First-principles data

DFT-r2SCAN gives Tl2U2O7 (Imma) an energy of formation of -2.67 eV/atom.

r²SCAN+rVV10 predicts that URhTlSe3 (Cmcm) has an energy of formation of -0.92 eV/atom.

DFT-r2SCAN gives AgCu4Nd (F-43m) an energy of formation of -0.18 eV/atom.

r²SCAN+U gives Ba2NiTeO6 (Fm-3m) an energy of formation of -2.20 eV/atom.

DFT-r2SCAN gives Al3LuC3 (P63/mmc) an energy of formation of -0.47 eV/atom.

DFT-r2SCAN predicts that InNi2S3 (Pc) has an energy of formation of -0.51 eV/atom.

DFT-r2SCAN predicts that Sn4AlPd15 (P4/mmm) has an energy of formation of -0.52 eV/atom.

DFT-r2SCAN gives ordered Zr0.75Ti0.25Fe2 (R3m) an energy of formation of -0.20 eV/atom.

DFT-r2SCAN predicts that Al2Mg7Ba3 (R-3m) has an energy of formation of -0.08 eV/atom.

DFT-r2SCAN gives Al16Pt9Y2 (Immm) an energy of formation of -1.06 eV/atom.

DFT-r2SCAN predicts that Y2Nb4In3C3 (C2/c) has an energy of formation of -0.61 eV/atom.

r²SCAN+rVV10 predicts that C20H28Cl2CoN8O12 (P-1) has an energy of formation of -0.19 eV/atom.